| formula | case | theory | remark | saddle-point energy (isolated molecule + pristine glass taken as zero) [eV] | activation energy relative to the molecule's lowest-energy state next to the bond [eV] |
|---|---|---|---|---|---|
| GeSe with an amorphous structure | reaction Ge-Se + CH3OH → Ge-OCH3 + H-Se of one molecule with one Ge-Se bond, attack on the Ge of an GeSe4 unit at one 2.36 Å bond chosen for a low saddle point, leaving Se shared by 2 Ge with a bridging angle of 97° | r²SCAN+rVV10 | barely checked against measurements; a learned potential made the glass; probably about 0.2 eV too low, to judge by coupled cluster on molecules; a higher saddle may lie on the way | 0.50 | 1.27 |